Calculated properties

Compound; Symmetry; System; experiment; Theory; Remark; Result
W; Im-3m; -2.25% uniaxial strain along [111]; -; SCAN+rVV10; -; "near-Fermi-level density of states (DOS, window half-width ≈ 0.2 eV) 0.420 states/eV per atom; mean carrier speed at the Fermi energy 8.770 10⁵ m/s; uniaxial stress σ (positive in tension) -9.975 GPa"
CSe; Pnma, no. 62; -; -; MS-PBEl; -; electron band mass 1.59 mₑ
PtAg; R-3m; at 7.5 GPa; -; PET-MAD-S 1.6 (machine-learned potential); -; V/N 15.4 Å3/atom
KLiSeO4; Imm2, no. 44; Imm2 order; -; MACE-MPA-0 (machine-learned potential); -; V/N 21.6 Å3/atom
Mg2MnN3; P-1, no. 2; -2% uniaxial strain along [001]; -; HSE06 hybrid DFT; doubtful: the k-points may have missed a band edge, or a crossing of bands; calculated minimum direct energy gap 2.112 eV
ordered W0.25Mo0.75Se0.75Te1.25; P3m1, no. 156; -1.5% biaxial strain in the (0001) plane; -; rev-vdW-DF2; -; "strain-induced change in total energy 6.140 meV atom⁻¹; average in-plane stress (σxx + σyy)/2 (tensile > 0) -2.757 GPa"
BaPbZr2O6; Pmm2; -; -; r2SCAN meta-GGA; doubtful; hole conductivity effective mass (directional harmonic mean) 1.745 mₑ
WRh2Al3; P4/mmm, no. 123; -; -; DFT (PBEsol); -; formation enthalpy -0.65 eV/atom
V2CrRh9; P4/mmm, no. 123; -; -; MACE-MPA-0 (machine-learned potential); -; "elastic modulus C44 181.2 GPa; Poisson's ratio (Voigt–Reuss–Hill average) 0.256; polycrystalline longitudinal elastic wave velocity vl 6.543 km s⁻¹; vt (polycrystal) 3.746 km s⁻¹; θD^el 515.0 K"
Pd2AsTe; P-6m2, no. 187; -; -; r2SCAN meta-GGA; -; "near-Fermi-level density of states (DOS, window half-width ≈ 0.2 eV) 0.523 states/eV per atom; mean carrier speed at the Fermi energy 5.969 10⁵ m/s; G_VRH 21.57 GPa; Young's modulus (Voigt–Reuss–Hill average) 60.96 GPa; elastic modulus C11 148.5 GPa; elastic modulus C12 112.0 GPa"
CuAu-type NiPt; -; -; NiPt (disordered, Fm-3m): saturation moment per atom 0.25 μB (disordered, vibrating sample magnetometer); r2SCAN+rVV10; -; net spin moment 0.63 μB per atom
Hf4Pd5In; P4/mmm, no. 123; -; -; HSE06 hybrid DFT; -; calculated energy gap 0.00 eV
RuZrWN2; R3m, no. 160; -; -; r2SCAN meta-GGA; -; V/N 12.1 Å3/atom
Ca2ScNbO6; Fm-3m, no. 225; -; -; r2SCAN meta-GGA; -; electron band mass 0.61 mₑ
MgSnSi2O6; R-3, no. 148; R3 order with 75% unlike pairs; -; rev-vdW-DF2; -; formation enthalpy -2.48 eV/atom
NbMn2Ga; Fm-3m, no. 225; spins alternating (001) planes; -; HSE12; doubtful; V/N 16.2 Å3/atom
Sc4ZnCuGa2; P4/mmm, no. 123; -; -; vdW-DF; doubtful: it includes the strain energy of another functional's geometry; formation enthalpy -0.48 eV/atom
C6Al2Cl10N2S4; P-1, no. 2; at 1.5 GPa; -; DD-RSH-CAM; -; calculated minimum direct energy gap 2.295 eV
AgCuHgGeSe4; Ama2, no. 40; -; -; DFT (PBEsol); -; near-Fermi-level density of states (DOS, window half-width ≈ 0.4 eV) 0.394 states/eV per atom
CrZn12; Im-3, no. 204; -; -; r2SCAN+rVV10; not the ground state; net spin moment 0.26 μB per atom
Ag2Cu4Au3Sn3; P3m1, no. 156; -; -; PET-OMat-S (machine-learned potential); -; formation enthalpy 0.04 eV/atom
URh2Ge2; I4/mmm, no. 139; +0.8% uniaxial strain along [100]; -; HSE12s; -; "near-Fermi-level density of states (DOS, window half-width ≈ 0.4 eV) 0.352 states/eV per atom; maximum local spin moment 2.107 μ_B"
HfTiAg10; I4/mmm; +0.5% uniaxial strain along [001]; -; MACE-MPA-0 (machine-learned potential); -; "strain-induced change in total energy 0.049 meV atom⁻¹; uniaxial stress σ (positive in tension) 0.163 GPa"
ZrNbMo2Cr4C4; I4mm, no. 107; -; -; PET-OMAD-S (machine-learned potential); -; V/N 11.3 Å3/atom
D019 Fe3Ge; -; -; -; PBEsol+DMFT; -; "largest screened d-shell local moment in the paramagnetic phase 1.371 μ_B; maximum equal-time d-shell moment 2.134 μ_B; m*/m_band 3.436"
KTe3; C2/m, no. 12; -; -; OFR2; -; calculated energy gap 0.00 eV
PtCu5; P2/m, no. 10; -; -; MACE-MPA-0 (machine-learned potential); -; bulk modulus K 149 GPa
PbCd4S3Se2; Imm2, no. 44; -; -; OFR2; -; calculated energy gap 1.01 eV
MgIrRuNiC; Pmmm, no. 47; -; -; r2SCAN+rVV10; -; formation enthalpy -0.05 eV/atom
ordered Y2Si0.5Ge0.5Te; Imma, no. 74; Imma order with 46% unlike pairs; -; DFT (PBEsol); -; total-energy difference E − E(ordered P2/m) 2.251 meV atom⁻¹
CsLiCdF6; P-31c, no. 163; -; -; r2SCAN meta-GGA; -; "theoretical density 3.729 g cm⁻³; mean distance to the closest neighbouring atom 2.109 Å; cell parameter a 5.379 Å; c 13.02 Å; average distance from the Cd site to its 6 nearest neighbors 2.083 Å"
Mg2Au2Ga; Immm, no. 71; +3% biaxial strain in the (010) plane; -; PET-MAD-S 1.6 (machine-learned potential); -; V/N 19.5 Å3/atom